Simulation summary

r²SCAN gives Rb2Sn2Cl3I3 in Pmmm (2 GPa) a computed bandgap energy of 0.00 eV. MACE-MPA-0 (machine-learned potential) gives Cs2AuBiI6 in P4/mmm a bulk modulus of 15 GPa.